Computed values

Rb vacancy in Rb2Li2SiO4 (space group P-1) (site 2i at 0.03 0.15 0.27, in the growth that favours it most) was studied in r2SCAN with HSE06 band edges (remark: further charges may be stable), where its formation energy with Fermi level in mid gap equals -0.38 eV. Cr replacing Cu (Cr_{Cu}) in AgCuCdGeSe4 (space group I-4) (at the allowed chemical potentials that minimize its formation energy) was studied in r2SCAN+rVV10 with HSE06 band edges (remark: further charges may be stable), where its formation energy with Fermi level in mid gap equals 1.23 eV.